DFT results

Calculations on an O atom (bonded to 4 In; 4.00 Å from the defect) at an O vacancy holding one H (charge +1; as H on metal; the missing O was bonded to 3 In; nearest metals In at 1.6 Å, In at 2.2 Å, In at 2.4 Å, In at 3.1 Å and In at 3.8 Å) in amorphous In2O3 with HSE06 on r2SCAN geometries (remark: such values missed their lab check; a learned potential made the glass; includes a lasting rearrangement of the glass) yield a C_Q(¹⁷O) of -2.27 MHz.